PBEsol run on cobalt monosilicide (CoSi) (P213), tantalum-for-cobalt substitution (remark: it's magnetic in only some functionals) finished: on-site magnetic moment of the Ta point defect, component along the net moment of the supercell = 0.00 μ_B